{"compound": "Al4 Cd1 Pt1", "space_group": "C2/m, No. 12", "method": "WC", "volume per atom [A^3/atom]": 19.0}
{"compound": "La1 N5 Y4", "space_group": "R-3m, No. 166", "method": "r²SCAN+rVV10", "volume per atom [A^3/atom]": 15.3}